Calculated properties

HISS gives Y2HfC3 [I4/mmm] a density of states within about 0.2 eV of the Fermi energy of 0.510 states/eV per atom. optPBE-vdW predicts that SrMgZn2 [Amm2] has a density of states within about 0.2 eV of the Fermi energy of 0.552 states/eV per atom and a ⟨vF⟩ of 5.575 10⁵ m/s. PBEsol predicts that ordered Zr4Al0.5Ga0.5 [P4/m] has a density of states within about 0.2 eV of the Fermi energy of 1.217 states/eV per atom. N12 gives Y2ZrP3 [I4/mmm] (+1% (001) biaxial strain, out-of-plane dimension fixed) a density of states within about 0.2 eV of the Fermi energy of 0.253 states/eV per atom, an energy difference ΔE with respect to the unstrained lattice of 3.451 meV per atom and an average of the two in-plane principal stresses (tension taken as positive) of 2.928 GPa. LDA predicts that Ni4ZnAs3 [P-6m2] has a density of states within about 0.2 eV of the Fermi energy of 0.622 states/eV per atom. PBEsol predicts that InAlB2P4 [Pm] has a density of states within about 0.2 eV of the Fermi energy of 0.051 states/eV per atom, an arithmetic mean of the Voigt and Reuss shear moduli of 56.96 GPa, an E_VRH of 142.6 GPa, a Poisson's ratio (Hill) of 0.252, a Vickers hardness predicted by an empirical model of 8.601 GPa and a polycrystalline longitudinal sound velocity of 6.952 km/s. HSE06 gives 1T-palladium diselenide (P = 10 GPa) a density of states within about 0.2 eV of the Fermi energy of 0.309 states/eV per atom and a ⟨vF⟩ of 6.072 10⁵ m/s. PBEsol gives Sr2Au3Si [Pmm2] a density of states within about 0.2 eV of the Fermi energy of 0.426 states/eV per atom, an arithmetic mean of the Voigt and Reuss shear moduli of 27.68 GPa, an E_VRH of 72.39 GPa, a Drude plasma energy ħω_p averaged over directions of 4.228 eV, a ρ × λ (directional average) of 18.61 10⁻¹⁶ Ω m² and a Poisson's ratio (Hill) of 0.307. LAK gives Co2HfSi2 [I4/mmm] a density of states within about 0.2 eV of the Fermi energy of 0.386 states/eV per atom. LDA (VWN) predicts that HfRhCuSi2 [I-4m2] has a density of states within about 0.2 eV of the Fermi energy of 0.446 states/eV per atom. LDA gives MgAgInSn [P3m1] a density of states within about 0.2 eV of the Fermi energy of 0.302 states/eV per atom and a ⟨vF⟩ of 9.346 10⁵ m/s. rMS-RPBEl predicts that Si5CGe4 [I-4m2] (P = 12 GPa) has a density of states within about 0.2 eV of the Fermi energy of 0.050 states/eV per atom. r2SCAN predicts that InAl3N2As2 [P3m1] ((11-20) biaxial strain, ε = -0.5%) has a density of states within about 0.2 eV of the Fermi energy of 0.051 states/eV per atom, an energy difference ΔE with respect to the unstrained lattice of 0.487 meV per atom and an average of the two in-plane principal stresses (tension taken as positive) of -0.915 GPa. AM05+SOC predicts that Sb3AlN3P [P3m1] (in the In3AlN3P lattice) has a density of states within about 0.2 eV of the Fermi energy of 0.347 states/eV per atom. TM predicts that Nb3MoRu2 [P4/mmm] (remark: doubtful) has a density of states within about 0.2 eV of the Fermi energy of 0.758 states/eV per atom. HISS gives W5Ru3 [P-4m2] (remark: doubtful) a density of states within about 0.2 eV of the Fermi energy of 0.667 states/eV per atom.